[r2SCAN+rVV10] otherwise H-covered Si(001)-2×1, calculated in a cell of four dimers, reaction Cl* + H* → HCl(g) (recombinative desorption) at neighbouring atoms of two dimers in one row (Si-Cl and Si-H), 1.18 nm² cell (remark: the saddle may be that of another motion): zero-point energy correction to the activation energy = -0.05 eV
[r2SCAN+rVV10] a-SiO2 (4.1 OH/nm²), etch step (*O)3SiF + MeOH(g) → (*O)2SiF(OCH3) + *OH (MeOH breaking the Si-O back bond), at the Si that starts bonded to F at 1.58, O at 1.60, O at 1.61 and O at 1.63 Å, whose 1.63 Å bond breaks, 1.45 nm² cell (remark: one patch of a glass that a learned potential made; one site of one small amorphous model; the reference surface relaxed to a lower form; the surface is metastable, as it has a lower form): change in zero-point energy from the adsorbed reactant to the transition state = -0.11 eV, zero-point energy difference, transition state minus isolated reactants = -0.04 eV, ZPE correction to the reactant adsorption energy = 0.07 eV, ZPE correction to the reaction energy (separated reactants → product) = 0.04 eV